DFT results

Crystal, System, Functional, Remark, O K-edge onset energy (σ = 0.25 Mb) [eV], Center of gravity of the O K-edge absorption from 528 to 548 eV [eV], Energy of the 1st of 2 peaks in the oxygen K-edge X-ray absorption spectrum [eV], Energy of the 2nd of 2 maxima in the oxygen K-edge X-ray absorption spectrum [eV]
"InGaZnO₄ (amorphous, low density, 5.53 g/cm³)", "O atom (neighbours Ga at 1.88 Å (which has 4 O), Zn at 1.96 Å (4 O), In at 2.40 Å (6 O), In at 2.41 Å (6 O)), defect-free, melt-quenched sample 3, broadened by 1 eV, energy scale aligned to the experimental peak of ZnO", LAK with a full core hole on r²SCAN geometries, such values missed their lab check; a learned potential made the glass, 531.75, 538.28, 533.3, 537.0